Simulation summary

compound & symmetry & functional & remark & result \\
\hline
Ti-Nb-Al compound TiNb$_5$Al$_2$ & No. 115 & SevenNet-l3i5 (machine-learned potential) & without LO-TO splitting & ω$_{max}$(Γ) 299 cm^-1 \\
ordered W$_{1.5}$Mo$_{0.5}$CuGa$_5$ & No. 123 & PBEsol & - & theoretical density 10.61 g/cm3; mean NN distance 2.627 Å; unit-cell parameter a 5.254 Å; lattice parameter c 8.342 Å; mean bond length between the Ga site and its 12 nearest neighbours 2.748 Å \\
La$_2$Cr$_2$C$_3$ (lanthanum chromium carbide) & No. 12 & optPBE-vdW & - & volume per atom 15 Å^3/atom \\
ordered LiCl$_{0.5}$I$_{0.25}$Br$_{0.25}$ & No. 82 & r²SCAN & doubtful & hole effective mass (harmonic mean over directions) 2.005 mₑ \\